DFT results

At the r²SCAN level, CdSeO3 in P213 shows a volumetric mass density of 5.69 g cm⁻³, a formation energy ΔE_cp relative to the most competing phases of 25 meV/atom and a crystal binding energy relative to isolated atoms of 3.52 eV atom⁻¹. According to r²SCAN, Li2Cu2O3 in Immm has a formation energy ΔE_cp relative to the most competing phases of 44 meV/atom. According to r²SCAN+rVV10, MnNi6GeTe in Cmcm (remark: the magnetic order is undecided) has a net magnetization of 0.00 μB per atom. According to HSE06, K2FeVF6 in Fm-3m has a computed band gap of 3.38 eV.